DFT results

At the r²SCAN+SOC level, CaAu6Si2 in P4/mmm, no. 123 shows a mean density of states in a window of roughly ±0.4 eV centred on E_F of 0.290 states/eV per atom.
According to PBEsol, the N(O) defect (site 1 of 4) in Ba2Ta5O9 in P4/mmm, no. 123 (substituted fraction x = 1/18) has a mean density of states in a window of roughly ±0.4 eV centred on E_F of 0.185 states/eV per atom.